First-principles data

Pd<sub>4</sub>NiCuSn<sub>2</sub> (Pmmm), neutral Sn-on-Pd antisite defect (site 1 of 3), 32-atom supercell / r²SCAN+SOC / near-Fermi-level density of states (DOS, window half-width ≈ 0.4 eV) 0.469 states/eV per atom
SrCu4Sn2 (I4/mcm), (101) surface, 5.6 Å film / DFT-HSE06 / calculated energy gap 0.0 eV
Hf2Nb2CN3 (P2/m), (110) surface, 8.0 Å film / DFT-HSE06 / calculated energy gap 0.0 eV
Sr<sub>2</sub>Pd<sub>4</sub>GeAs<sub>3</sub> (C222), La at the Sr position, substituted fraction x = 1/6 / HSE12 / near-Fermi-level density of states (DOS, window half-width ≈ 0.4 eV) 0.373 states/eV per atom
Y<sub>2</sub>NiAl<sub>4</sub>Si<sub>2</sub> (I4/mmm), (101) face, 8.0 Å thick / DFT-HSE06 / E<sub>vac</sub> − E<sub>F</sub> 4.0 eV
Sr<sub>5</sub>Au<sub>4</sub>Ge (P4/mmm) / DFT-HSE06 / near-Fermi-level density of states (DOS, window half-width ≈ 0.2 eV) 0.542 states/eV per atom
SrCaAl<sub>2</sub>O<sub>5</sub> (Cm) / DFT (LDA) (remark: doubtful: it includes the strain energy of another functional's geometry) / ΔE<sub>mix</sub> vs. Ima2 Ca<sub>2</sub>Al<sub>2</sub>O<sub>5</sub> and Ima2 Sr<sub>2</sub>Al<sub>2</sub>O<sub>5</sub> 14.81 meV/atom
Pb4SnSe5 (Immm), (100) surface, 6.4 Å film / GAM / E<sub>vac</sub> − E<sub>F</sub> 4.3 eV
WMo<sub>5</sub>Ir<sub>4</sub>Pt<sub>2</sub> (Pmm2), neutral Mo vacancy (site 1 of 5), 48-atom supercell / DFT-r2SCAN / near-Fermi-level density of states (DOS, window half-width ≈ 0.4 eV) 0.686 states/eV per atom
SrRuSi<sub>2</sub>, (010)-oriented film, thickness: approx. 8 Å, indexing: ordered cell, substitution: Co for outermost Ru / DFT-PBEsol / E<sub>vac</sub> − E<sub>F</sub> 3.3 eV
AgCu (P4/mmm) / DFT-PBEsol / E<sub>f</sub> 0.0 eV per atom
Pd7In (I4/mmm) / SG4 (remark: doubtful: it includes the strain energy of another functional's geometry) / E<sub>f</sub> -0.2 eV per atom